First-principles data

formula & symmetry & theory & calculated electronic band gap [eV] \\
\hline
monoclinic Ti2O3F2 & #15 & PBE0 & 5.01 \\
triclinic CaCu2SnGeTe4 & #1 & HSE & 0.48 \\
orthorhombic Li2GaGeO3N & #31 & HSE & 3.33 \\
cubic Mg2Al3O6 & #217 & HSE & 2.74 \\
tetragonal Li2BeGeS4 & #82 & DD-r²SCANH with spin-orbit coupling & 4.57 \\